First-principles data

Task: estimate the r2SCAN+SOC result for CB electrons in AlSe (space group No. 194).
Answer: highest power factor over relaxation time (300 K) 14 ×10¹⁰ W/(m K² s), highest power factor over relaxation time (600 K) 38 ×10¹⁰ W/(m K² s) and highest power factor over relaxation time (900 K) 62 ×10¹⁰ W/(m K² s)